At the PBEsol level, MnSTe (F-43m) (on the lattice of ReSTe) (remark: without LO-TO splitting) shows a highest-frequency Γ mode without LO–TO splitting of 462 cm^-1.

At the r2SCAN level, the cadmium mercury sulfide CdHgS2 (No. 160) (P = 6 GPa) (remark: without LO-TO splitting) shows a highest-frequency Γ mode without LO–TO splitting of 328 cm^-1.

According to LDA, intermetallic ScZrRuRh (No. 216) (remark: without LO-TO splitting) has a highest-frequency Γ mode without LO–TO splitting of 257 cm^-1.

According to r2SCAN, intermetallic ZrPtAl (No. 189) (remark: doubtful: it relaxed to a cell whose proportions differ from the given one's by over 8%; without LO-TO splitting) has a highest-frequency Γ mode without LO–TO splitting of 338 cm^-1.

According to PET-OMAD-S (machine-learned potential), the strontium zinc silicide SrZnSi3 (No. 107) (remark: without LO-TO splitting) has a highest-frequency Γ mode without LO–TO splitting of 351 cm^-1.

According to PBEsol, Cd4HgSTe4 (No. 160) (remark: without LO-TO splitting) has a highest-frequency Γ mode without LO–TO splitting of 263 cm^-1.

According to PBEsol, intermetallic KSr2Ca3 (No. 123) (remark: without LO-TO splitting) has a highest-frequency Γ mode without LO–TO splitting of 136 cm^-1.

At the PBEsol level, the scandium indium aluminum nitride Sc2InAl2N5 (No. 166) (ε_biax = -3.6% in the (0001) plane) (remark: without LO-TO splitting) shows a highest-frequency Γ mode without LO–TO splitting of 760 cm^-1.

According to MACE-MPA-0 (machine-learned potential), NiAs-type NbS (P63/mmc) (+3% biaxial strain in the (10-10) plane) (remark: without LO-TO splitting) has a highest-frequency Γ mode without LO–TO splitting of 337 cm^-1.

At the r2SCAN level, the cesium rubidium magnesium chloride CsRb2MgCl5 (No. 71) (with the lattice vectors of CsRb2MgBr5) (remark: without LO-TO splitting) shows a highest-frequency Γ mode without LO–TO splitting of 233 cm^-1.

According to PBEsol, LuYTa2O8 (P2) (on the lattice of LaYTa2O8) (remark: without LO-TO splitting) has a highest-frequency Γ mode without LO–TO splitting of 768 cm^-1.

According to SevenNet-0 (machine-learned potential), intermetallic ZrZnGa2 (No. 123) (P = 1.5 GPa) (remark: without LO-TO splitting) has a highest-frequency Γ mode without LO–TO splitting of 206 cm^-1.

According to PBEsol, the copper gallium aluminum oxide Cu2GaAlO4 (No. 187) (remark: without LO-TO splitting) has a highest-frequency Γ mode without LO–TO splitting of 819 cm^-1.

According to PBEsol, CGe5Si2 (No. 25) (remark: without LO-TO splitting) has a highest-frequency Γ mode without LO–TO splitting of 576 cm^-1.

At the r2SCAN+rVV10 level, TiWSe3Te (No. 156) (remark: without LO-TO splitting) shows a highest-frequency Γ mode without LO–TO splitting of 336 cm^-1.

According to PBEsol, the magnesium lead tin telluride MgPbSn2Te4 (No. 10) (ε_biax = +1.5% in the (001) plane) (remark: without LO-TO splitting) has a highest-frequency Γ mode without LO–TO splitting of 162 cm^-1.

At the PBEsol level, the ytterbium nickel silicide YbNi2Si2 (No. 139) (ε_biax = -0.75% in the (100) plane) (remark: without LO-TO splitting) shows a highest-frequency Γ mode without LO–TO splitting of 405 cm^-1.

At the r2SCAN+D3(BJ) level, TiZr2S3H3Cl3 (No. 8) (remark: without LO-TO splitting) shows a highest-frequency Γ mode without LO–TO splitting of 1421 cm^-1.

According to PBEsol, SrAu2GeSn (No. 44) (remark: without LO-TO splitting) has a highest-frequency Γ mode without LO–TO splitting of 222 cm^-1.

At the PET-MAD-S 1.6 (machine-learned potential) level, cubic tin telluride ([001] axis strained uniaxially by -1.5%) (remark: without LO-TO splitting) shows a highest-frequency Γ mode without LO–TO splitting of 36 cm^-1. Experiment gives unstrained SnTe (rock salt, Fm-3m) a zone-centre TO phonon of 3.2 meV, or 25.8 cm⁻¹ (4 K).

At the PBEsol level, Zn2SSe (P3m1) (remark: without LO-TO splitting) shows a highest-frequency Γ mode without LO–TO splitting of 304 cm^-1.

At the PBEsol level, CsNS3 (No. 160) (with the lattice vectors of FrNS3) (remark: without LO-TO splitting) shows a highest-frequency Γ mode without LO–TO splitting of 808 cm^-1.

At the PBEsol level, Cs5F4Br (C2/m) (remark: without LO-TO splitting) shows a highest-frequency Γ mode without LO–TO splitting of 198 cm^-1.

At the BEEF-vdW level, zinc diphosphide (No. 194) (remark: without LO-TO splitting) shows a highest-frequency Γ mode without LO–TO splitting of 386 cm^-1.